{"formula": "ZnBeTe2", "sg": "R3m", "xc": "r2SCAN and r2SCAN+rVV10", "low-frequency dielectric constant": 9}
{"formula": "F1 La1 Te1", "sg": "#194", "xc": "r2SCAN", "low-frequency dielectric constant": 19}
{"formula": "F6 O4 Pb1 Zr3", "sg": "#225", "xc": "r2SCAN", "low-frequency dielectric constant": 23}
{"formula": "Sr2SiTe2Se2", "sg": "P21/m", "xc": "r2SCAN and r2SCAN+rVV10", "low-frequency dielectric constant": 19}
{"formula": "Ba1 F8 Sn2 Zn1", "sg": "#2", "xc": "r2SCAN and r2SCAN+rVV10", "low-frequency dielectric constant": 34}
{"formula": "Ag2CdSnSe2S2", "sg": "Fmm2", "xc": "r2SCAN and r2SCAN+rVV10", "low-frequency dielectric constant": 11}
{"formula": "Ba4 Bi1 O1 Sb1", "sg": "#107", "xc": "r2SCAN and r2SCAN+rVV10", "low-frequency dielectric constant": 22}
{"formula": "alpha-cobaltous sulfate", "xc": "r2SCAN+U and HSE06", "low-frequency dielectric constant": 7}
{"formula": "Y2Si2O7", "sg": "Pnma", "xc": "r2SCAN", "low-frequency dielectric constant": 10}
{"formula": "Co1 Cs2 O3", "sg": "#64", "xc": "r2SCAN+U and HSE06", "low-frequency dielectric constant": 9}
{"formula": "Ca2Ta2O7", "sg": "C2/m", "xc": "r2SCAN", "low-frequency dielectric constant": 9, "experimental value": "Ca2Ta2O7 (monoclinic weberite polytype): static permittivity = 22.6 (ceramic, microwave frequency, corrected for porosity)"}
{"formula": "Ag1 Al1 S4 Si1", "sg": "#82", "xc": "r2SCAN", "low-frequency dielectric constant": 7}
{"formula": "Gd2SCl4", "sg": "C2/c", "xc": "r2SCAN and HSE06", "low-frequency dielectric constant": 13}
{"formula": "Bi2 Fe4 O9", "sg": "#55", "xc": "r2SCAN+U and PBEsol+U", "low-frequency dielectric constant": 18, "experimental value": "static permittivity = 10 (made by combustion synthesis)"}
{"formula": "Ba1 P2 Si1", "sg": "#122", "xc": "r2SCAN and r2SCAN+rVV10", "low-frequency dielectric constant": 15}
{"formula": "selenium monosulfide", "sg": "#1", "xc": "r2SCAN and r2SCAN+rVV10", "low-frequency dielectric constant": 8}
{"formula": "Ba1 F11 Li1 Zr2", "sg": "#87", "xc": "r2SCAN", "low-frequency dielectric constant": 10}
{"formula": "YBi3V4O16", "sg": "C222", "xc": "r2SCAN", "low-frequency dielectric constant": 34}
{"formula": "Ca1 Cu1 F5", "sg": "#15", "xc": "r2SCAN and HSE06", "low-frequency dielectric constant": 6}
{"formula": "Ba2 Cr1 Nb1 O6", "sg": "#225", "xc": "r2SCAN+U and HSE06", "low-frequency dielectric constant": 25}
{"formula": "Ga1 Li1 O4 Si1", "sg": "#33", "xc": "r2SCAN", "low-frequency dielectric constant": 6}
{"formula": "Gd2 O11 Ti4", "sg": "#15", "xc": "r2SCAN and HSE06", "low-frequency dielectric constant": 25}
{"formula": "Al4 B6 O15", "sg": "#146", "xc": "r2SCAN", "low-frequency dielectric constant": 5}
{"formula": "Al2VO(BO3)2", "sg": "R32", "xc": "r2SCAN+U and HSE06", "low-frequency dielectric constant": 5}
{"formula": "Al1 Ir1 La1 O6", "sg": "#163", "xc": "r2SCAN and HSE06", "low-frequency dielectric constant": 20}
{"formula": "Ag1 O7 Sb1 Se2", "sg": "#63", "xc": "r2SCAN and r2SCAN+rVV10", "remark": "has imaginary modes", "low-frequency dielectric constant": 11}
{"formula": "Zn2TeS", "sg": "P-4m2", "xc": "r2SCAN", "low-frequency dielectric constant": 10}
{"formula": "BeSeO3·H2O", "sg": "#19", "xc": "r2SCAN", "low-frequency dielectric constant": 6}
{"formula": "Co1 Ga2 In1 O6", "sg": "#15", "xc": "r2SCAN+U and HSE06", "low-frequency dielectric constant": 12}
{"formula": "YFeF6", "sg": "Fm-3m", "xc": "r2SCAN+U and HSE06", "remark": "has imaginary modes", "low-frequency dielectric constant": 7}
{"formula": "Ba2 F1 In1 O3", "sg": "#129", "xc": "r2SCAN", "low-frequency dielectric constant": 20}
{"formula": "Ca2 N8 Si5", "sg": "#9", "xc": "r2SCAN", "low-frequency dielectric constant": 11}